Computed values

process CaCl(g) + e⁻ → Ca(g) + Cl⁺(g) + 2e⁻ by r2SCAN-D4//ωB97X-D3(BJ) (remark: not checked against measurements) -> thermodynamic threshold energy at 0 K 17.61 eV
gas-phase dissociative ionization e⁻ + SiH3(OMe) → SiH3⁺ + OCH3 + 2 e⁻ by r2SCAN-D4//ωB97X-D3(BJ) (remark: not checked against measurements) -> thermodynamic threshold energy at 0 K 12.68 eV
gas-phase dissociative ionization e⁻ + Mg(OEt)2 → Mg(OEt) + OEt⁺ (rearranged) + 2 e⁻ by PBE0-D3(BJ)//ωB97X-D3(BJ) (remark: not checked against measurements) -> thermodynamic threshold energy at 0 K 10.12 eV
SiH<sub>2</sub>Cl⁻ + I dissociation channel of electron attachment to an isolated SiH<sub>2</sub>ClI molecule by ωB97M-V//ωB97X-D3(BJ) (remark: not checked against measurements) -> thermodynamic threshold energy at 0 K 1.21 eV